shorted SrRuO3(001)/PbTiO3(001)/SrRuO3(001) MFM stack (tetragonal P4mm ferroelectric, SrO electrode termination), 17 cation planes thick, ending in TiO2, cubic perovskite SrRuO3 strained to fit the film, abrupt single-domain model, with Zr in place of all the outermost cations at its top interface, polarized toward the top interface
functional: PBEsol on r²SCAN+rVV10 geometries
remark: not checked against measurements; sensitive to spin; a band edge is near the Fermi level in r2SCAN+rVV10, so carriers may spill into the film
out-of-plane electric field in the film (negative if it opposes the polarization): -4.2 MV/cm

HfO2(-111) (monoclinic, hydroxylated, 2.3 terminal OH nm⁻² + 2.3 bridging OH nm⁻²), surface O atom (bonded to 3 Hf, and to Hf of the adsorbate; 1.1 Å below the adsorbate-free surface's top heavy atom) beside intact adsorbed Hf(NEtMe)4, coverage 0.76 per nm²
functional: HSE06 ΔSCF on r²SCAN+rVV10 geometries
remark: its lab check passed, but had no case like this
core-level O 1s binding energy (from the vacuum level of the adsorbate-free surface, calibrated to one measured line): 535.11 eV
core-level O 1s binding-energy shift (relative to the substrate's own line): -0.08 eV

interstitial O in amorphous In-Ga-Zn oxide (In:Ga:Zn = 5:1:3), at a site where it rests at charge 0 as a peroxide ion, with O bonded to Ga at 1.87 Å, In at 2.20 Å, and O bonded to Zn at 1.98 Å, Zn at 2.07 Å
functional: DD-PBE0
remark: a learned potential made the glass; not checked against measurements, and a related check on crystals missed; a single hole may be bound too weakly; one site in one model
effective correlation energy U: -0.57 eV

zinc-blende indium(III) phosphide, P monovacancy, charge +1, atom: P with 4 In at 2.52 to 2.59 Å, 4.2 Å from the defect
functional: PBEsol ΔSCF on r²SCAN geometries
remark: such values missed their lab check, which had only other elements; one k-point can split like atoms by about 0.3 eV
core-level P 2p binding-energy shift (relative to the perfect crystal): 0.33 eV

gas-phase reaction Ga(NMe2)3 + H2S → Ga(NMe2)2(SH) + HNMe2
functional: transition-state theory on ωB97M-V//PBE0-D3(BJ)
remark: not checked against measurements; the reactants first form a complex; the barrier from the reactants' complex may be much higher
log10 of the rate per molecule in s⁻¹ under 100 Pa of the co-reactant (200 °C): 2.0
log10 of the rate per molecule in s⁻¹ under 100 Pa of the co-reactant (300 °C): 2.1
log10 of the rate per molecule in s⁻¹ under 100 Pa of the co-reactant (400 °C): 2.1

Si(001)-(2×1):H with non-rebonded SB steps, reaction H* + H* → H2(g) (recombinative desorption) at two neighbouring atoms of a step's edge (Ge-H and Ge-H), 4.73 nm² cell
functional: r²SCAN+rVV10
remark: a state with two lone dangling bonds may have a lower, spin-polarized form; its electronic state is in doubt
zero-point correction to the reaction energy (to the separated products): -0.14 eV

isolated neutral Sn–Bi atom pair, lowest electronic state found, classical scattering by the repulsive part of the potential, by centre-of-mass energy
functional: scalar-relativistic r²SCAN
remark: not checked against measurements
momentum-transfer cross section (at 100 eV): 5.99 Å²
momentum-transfer cross section (at 300 eV): 3.98 Å²
momentum-transfer cross section (at 1000 eV): 2.33 Å²
momentum-transfer cross section (at 3000 eV): 1.30 Å²

a-In–Ga–Zn–O with cation ratio In:Ga:Zn = 1:3:2, O atom (bonded to 1 In, 1 Ga and 1 Zn; 3.05 Å from the defect) at interstitial H (charge +1; as a hydroxyl; nearest metals Zn at 2.5 Å, In at 2.5 Å, Ga at 2.5 Å, Zn at 2.6 Å and In at 2.7 Å)
functional: LAK on r²SCAN geometries
remark: such values missed their lab check; a learned potential made the glass
quadrupole coupling C_Q of ¹⁷O: 5.19 MHz